{"compound": "TiIr6Zn5", "space_group": "#71", "method": "r2SCAN", "interband ε2 (0.5 eV)": 87, "interband ε2 (0.75 eV)": 44, "interband ε2 (1 eV)": 23, "interband ε2 (1.25 eV)": 16, "interband ε2 (1.5 eV)": 14, "interband ε2 (2 eV)": 18}
{"compound": "C14H15NO7", "space_group": "#4", "method": "r2SCAN+rVV10", "electrons per atom (filled shells, N 2p)": 3.7, "band centre from the valence band top (filled shells, N 2p) [eV]": -3.83}
{"compound": "LaZn3P3", "space_group": "P63/mmc", "method": "r2SCAN", "electron mass (in the ab plane) [m_e]": 0.46, "electron mass (along c) [m_e]": 0.64}
{"compound": "K2Mn(SO4)2·4H2O", "space_group": "#2", "method": "r2SCAN+U", "nearest neighbours (H–O) [Å]": 0.98, "nearest neighbours (S–O) [Å]": 1.46, "nearest neighbours (Mn–O) [Å]": 2.13, "nearest neighbours (K–O) [Å]": 2.72}
{"compound": "calcium pyroselenite", "space_group": "#60", "method": "r2SCAN", "gap slope with pressure [meV/GPa]": 13.5, "calculated gap slope with log volume [eV]": -0.61, "calculated least direct gap slope with log volume [eV]": -0.61, "hydrostatic bulk modulus [GPa]": 45.2}
{"compound": "Ca2(PO4)Br", "space_group": "#57", "method": "r2SCAN", "electron effective mass [electron masses]": 0.51}
{"compound": "MgGaAlGe", "space_group": "#160", "method": "r2SCAN", "electrons per atom (filled shells, Ga 4s)": 1.3, "band centre from the Fermi level (filled shells, Ga 4s) [eV]": -5.85, "electrons per atom (filled shells, Ga 4p)": 2.5, "band centre from the Fermi level (filled shells, Ga 4p) [eV]": -2.87, "electrons per atom (filled shells, Al 3p)": 2.0, "band centre from the Fermi level (filled shells, Al 3p) [eV]": -4.34}
{"compound": "Sr2P2TeO9", "space_group": "#2", "method": "r2SCAN", "energy above hull [meV/atom]": 0.0, "cohesive energy [eV/atom]": 5.33, "density [g/cm³]": 4.35, "formation energy with spin-orbit coupling [eV/atom]": -2.598}
{"compound": "EuSnF7", "space_group": "#14", "system": "europium-151 Mössbauer spectra", "method": "r2SCAN", "isomer shift against EuF3 (Eu) [mm/s]": 1.8}
{"compound": "TlCuMnTeSe2", "space_group": "P21/m", "method": "r2SCAN", "band centre from the Fermi level (filled shells, Se 4p) [eV]": -3.21}
{"compound": "Fe2Pt9Au", "space_group": "#123", "method": "r2SCAN", "site moments (Fe) [μB]": 3.56}
{"compound": "Ba3InB9O18", "space_group": "P63/m", "method": "r2SCAN shifted to the HSE06 gap", "refractive index at long wavelengths": 1.68, "electronic permittivity": 2.81, "refractive index at 589 nm": 1.69, "birefringence at long wavelengths": 0.083, "birefringence at 589 nm": 0.086, "Abbe number": 69}
{"compound": "Zr3BN", "space_group": "#63", "method": "r2SCAN", "shear modulus [GPa]": 92.6, "Young's modulus [GPa]": 236, "Poisson ratio": 0.28, "density [g/cm³]": 6.60, "hydrostatic bulk modulus [GPa]": 175, "universal anisotropy index": 0.10}
{"compound": "SrLaCuSi3", "space_group": "Fmmm", "method": "r2SCAN", "elastic constant (C44) [GPa]": 52.0, "elastic constant (C55) [GPa]": 67.7, "elastic constant (C66) [GPa]": 55.7}
{"compound": "K3SnF7", "space_group": "#8", "method": "r2SCAN+SOC", "valence spin splitting [meV]": 0.00, "conduction spin splitting [meV]": 0.00}
{"compound": "Na2EuIO6", "space_group": "#14", "method": "r2SCAN", "nearest neighbours (I–O) [Å]": 1.88, "nearest neighbours (Eu–O) [Å]": 2.26, "nearest neighbours (Na–O) [Å]": 2.38}